DFT results

[r2SCAN+rVV10 on rescaled r2SCAN geometries] copper (space group Fm3̄m, no. 225), N bound to a monovacancy, N in 5-fold Cu coordination (remark: not checked against measurements): ZPE-uncorrected E_bind(N_i–vacancy) with attraction taken as positive = 0.40 eV, trapping energy of interstitial nitrogen at the vacancy (positive if trapping is favourable, including r2SCAN zero-point energy) = 0.41 eV
[RPBE on rescaled r2SCAN geometries] titanium monosilicide (space group Pnma, no. 62), N bound to the Ti vacancy, N adjacent to 2 Si and 3 Ti (remark: not checked against measurements): ZPE-uncorrected E_bind(N_i–vacancy) with attraction taken as positive = 0.58 eV, trapping energy of interstitial nitrogen at the vacancy (positive if trapping is favourable, including r2SCAN zero-point energy) = 0.58 eV
[r2SCAN meta-GGA] ruthenium aluminide (space group Pm3̄m, no. 221), N bound to the Ru vacancy, N adjacent to 2 Al and 3 Ru (remark: not checked against measurements): ZPE-uncorrected E_bind(N_i–vacancy) with attraction taken as positive = 0.34 eV, interstitial N–vacancy binding energy including zero-point energy (positive = attractive) = 0.34 eV